DFT results

Formula	Symmetry	Method	Remark	Total magnetic moment per atom [μB per atom]
Zn3SiAs2S2	P-4m2	r2SCAN meta-GGA	-	0.0
CsLa2RuTe2	P-3m1	r2SCAN meta-GGA	the magnetic order is undecided	0.2
La2ThScNi4 intermetallic	Pm	r2SCAN meta-GGA	-	0.0
Na4Rh2As4H	P4/mnc	r2SCAN+rVV10	-	0.0
ZrSi (zirconium silicide)	Immm	r2SCAN meta-GGA	-	0.0
TiFe3Si2 (titanium iron silicide)	P-3m1	r2SCAN meta-GGA	-	0.0
TiO3H4F2	P-1	r2SCAN+rVV10	-	0.0
Ca2Si (calcium silicide)	Fm-3m	r2SCAN meta-GGA	-	0.0
CsWMoO6F	P1	r2SCAN+rVV10	-	0.0
LiCuP2S6	P42/m	r2SCAN meta-GGA	-	0.0
MgLiNaSiTe4	Pc	r2SCAN+rVV10	-	0.0
CuAg5 intermetallic	Cmmm	r2SCAN meta-GGA	-	0.0